According to optB88-vdW//r2SCAN+rVV10, the reaction O-H* + Mo(NtBu)2(NMe2)2 → O-Mo(NtBu)(NHtBu)(NMe2)2* (Mo(NtBu)2(NMe2)2 = bis(tert-butylimido)bis(dimethylamido)molybdenum) on methylated a-SiO$_2$ (SiOCH model) with 2.8 Si-CH$_3$ and 1.4 OH per nm² (1.45 nm² cell) (remark: r2SCAN+rVV10 missed its lab check on barriers; one patch of a glass that a learned potential made; the slab may have a lower form) has an activation barrier (from the adsorbed state) of 0.35 eV and a transition-state energy (relative to the separated reactants) of -0.98 eV.